Q: What does r2SCAN give for monoclinic LaRuSn in C2/m, #12?
A: The unscreened plasma frequency is 2.38 eV, the r.m.s. Fermi speed is 3.67 ×10⁵ m/s, the resistivity–mean free path product (ρλ) is 34.0 ×10⁻¹⁶ Ω m², the minimum plasma frequency is 2.03 eV, the maximum Drude plasma frequency is 2.87 eV and the resistivity × MFP along the best axis is 23.9 ×10⁻¹⁶ Ω m².

Q: What does r2SCAN give for hexagonal AgS in P6₃/mmc, #194?
A: The unscreened plasma frequency is 3.11 eV, the r.m.s. Fermi speed is 5.18 ×10⁵ m/s, the resistivity–mean free path product (ρλ) is 26.7 ×10⁻¹⁶ Ω m², the minimum plasma frequency is 1.04 eV, the maximum Drude plasma frequency is 3.74 eV and the resistivity × MFP along the best axis is 18.6 ×10⁻¹⁶ Ω m².

Q: What does r2SCAN give for hexagonal Sr₅InAl₅ in P-6m2, #187?
A: The unscreened plasma frequency is 2.43 eV, the r.m.s. Fermi speed is 3.34 ×10⁵ m/s, the resistivity–mean free path product (ρλ) is 31.5 ×10⁻¹⁶ Ω m², the minimum plasma frequency is 2.31 eV, the maximum Drude plasma frequency is 2.63 eV and the resistivity × MFP along the best axis is 28.2 ×10⁻¹⁶ Ω m².

Task: estimate the r2SCAN result for orthorhombic CrRh₃ in Pmmn, #59.
Answer: unscreened plasma frequency 4.31 eV, r.m.s. Fermi speed 2.96 ×10⁵ m/s, resistivity–mean free path product (ρλ) 8.57 ×10⁻¹⁶ Ω m², minimum plasma frequency 2.72 eV, maximum Drude plasma frequency 5.23 eV and resistivity × MFP along the best axis 5.91 ×10⁻¹⁶ Ω m²

Task: estimate the r2SCAN result for La3Ni3Sn in P63/m.
Answer: unscreened plasma frequency 2.87 eV, r.m.s. Fermi speed 3.78 ×10⁵ m/s, resistivity–mean free path product (ρλ) 24.2 ×10⁻¹⁶ Ω m², minimum plasma frequency 1.57 eV, maximum Drude plasma frequency 4.45 eV and resistivity × MFP along the best axis 10.4 ×10⁻¹⁶ Ω m²

Task: estimate the r2SCAN result for orthorhombic Cu₅Zn₇In in Imm2, #44.
Answer: unscreened plasma frequency 5.21 eV, r.m.s. Fermi speed 9.36 ×10⁵ m/s, resistivity–mean free path product (ρλ) 18.1 ×10⁻¹⁶ Ω m², minimum plasma frequency 5.09 eV, maximum Drude plasma frequency 5.29 eV and resistivity × MFP along the best axis 17.8 ×10⁻¹⁶ Ω m²

Task: estimate the r2SCAN result for tetragonal Lu₂HfIr₃ in P4/mmm, #123.
Answer: unscreened plasma frequency 4.54 eV, r.m.s. Fermi speed 6.12 ×10⁵ m/s, resistivity–mean free path product (ρλ) 16.2 ×10⁻¹⁶ Ω m², minimum plasma frequency 2.90 eV, maximum Drude plasma frequency 6.70 eV and resistivity × MFP along the best axis 8.40 ×10⁻¹⁶ Ω m²

Task: estimate the r2SCAN result for tetragonal CaHfNi₄Si₄ in P4/mmm, #123.
Answer: unscreened plasma frequency 4.69 eV, r.m.s. Fermi speed 4.89 ×10⁵ m/s, resistivity–mean free path product (ρλ) 11.5 ×10⁻¹⁶ Ω m², minimum plasma frequency 4.55 eV, maximum Drude plasma frequency 4.97 eV and resistivity × MFP along the best axis 10.9 ×10⁻¹⁶ Ω m²

Task: estimate the r2SCAN result for Ba2Zn4InSn3 in P-4m2.
Answer: unscreened plasma frequency 3.86 eV, r.m.s. Fermi speed 7.54 ×10⁵ m/s, resistivity–mean free path product (ρλ) 28.6 ×10⁻¹⁶ Ω m², minimum plasma frequency 1.66 eV, maximum Drude plasma frequency 4.58 eV and resistivity × MFP along the best axis 21.3 ×10⁻¹⁶ Ω m²

Task: estimate the r2SCAN result for tetragonal ZrAl₂Si in I4/mmm, #139.
Answer: unscreened plasma frequency 4.79 eV, r.m.s. Fermi speed 6.05 ×10⁵ m/s, resistivity–mean free path product (ρλ) 13.6 ×10⁻¹⁶ Ω m², minimum plasma frequency 4.48 eV, maximum Drude plasma frequency 5.35 eV and resistivity × MFP along the best axis 11.5 ×10⁻¹⁶ Ω m²

Task: estimate the r2SCAN result for Sr2PdSn in Amm2.
Answer: unscreened plasma frequency 3.07 eV, r.m.s. Fermi speed 4.39 ×10⁵ m/s, resistivity–mean free path product (ρλ) 26.1 ×10⁻¹⁶ Ω m², minimum plasma frequency 1.70 eV, maximum Drude plasma frequency 4.73 eV and resistivity × MFP along the best axis 12.6 ×10⁻¹⁶ Ω m²

Task: estimate the r2SCAN result for tetragonal Ag₄In in I4/m, #87.
Answer: unscreened plasma frequency 8.29 eV, r.m.s. Fermi speed 13.2 ×10⁵ m/s, resistivity–mean free path product (ρλ) 9.77 ×10⁻¹⁶ Ω m², minimum plasma frequency 8.21 eV, maximum Drude plasma frequency 8.33 eV and resistivity × MFP along the best axis 9.75 ×10⁻¹⁶ Ω m²